Calculated properties

SevenNet-0 (machine-learned potential) gives In2Zn3GeO8 (Cm) a Hill-averaged shear modulus GH of 47.25 GPa, a modulus of elasticity (Hill average) of 127.8 GPa, a Poisson's ratio νH in the Hill approximation of 0.353, an aggregate compressional wave velocity VP of 5.858 km/s, a polycrystalline transverse sound velocity of 2.795 km/s and a θD^el of 405.6 K.
GGA-PBE gives CdSnSeTe (P4/mmm) a formation energy from the elements of -0.33 eV per atom.
GGA-PBE gives Rh5B4 (P6_3/mmc) (under 15 GPa) an electronic DOS in a window of about ±0.4 eV centered on the Fermi energy of 0.313 states/eV per atom.
PET-OMat-S (machine-learned potential) gives Sn5C3Ge2 (R3m) a lowest q = 0 optical phonon frequency ν_opt (minus sign if imaginary) of 21.00 cm⁻¹.
GGA-PBEsol gives AlGaNAs (R3m) (remark: doubtful: it includes the strain energy of another functional's geometry) a formation energy from the elements of -0.27 eV per atom.
Measurements on PtMnSb (F-43m) find a saturation moment per atom of 1.38 μB (C1b, 0 K, slowly cooled from 850 C, ordered). LDA gives C1b PtMnSb a magnetic moment per atom of 1.33 μ_B/atom.
PET-MAD-S 1.6 (machine-learned potential) gives WNb3O8 (Cmmm) (under 3 GPa) a cell volume per atom of 11.5 Å³ per atom.
PET-MAD-S 1.6 (machine-learned potential) predicts that NiCoGeSi (Pmc2_1) (-1.5% [100] uniaxial strain) has a cell volume per atom of 12.3 Å³ per atom.
PBE+D3(BJ) predicts that Ga5PAs3Sb (Cm) has a formation energy from the elements of -0.28 eV per atom.
LDA gives NbAlSe2Te2 (P-6m2) (remark: doubtful: it includes the strain energy of another functional's geometry) a formation energy from the elements of -0.41 eV per atom.
GGA-PBE predicts that In3N2P (Cm) ([001]–[010] shear strain: +3.6%) has an average nearest-neighbor distance of 2.253 angstrom, a d_min(P–first shell) of 2.457 angstrom and a largest P–ligand distance in the first coordination shell of 2.540 angstrom.
GGA-PBEsol predicts that CrCuBa2F8 (Fmmm) ((100) in-plane biaxial strain of +1.5%) has a magnetic moment per atom of 0.31 μ_B/atom.